Simulation summary

- orthorhombic Ba2CdSb2 (space group Ibam): optB88-vdW calculated largest gap near E_F 0.219 eV, calculated HOMO-LUMO energy gap ΔE_HL 0.219 eV
- triclinic Rb2ZnP2Se6 (space group P-1), neutral point defect V_Zn, 44-atom cell: AK13 calculated largest gap near E_F 1.954 eV, calculated HOMO-LUMO energy gap ΔE_HL 1.954 eV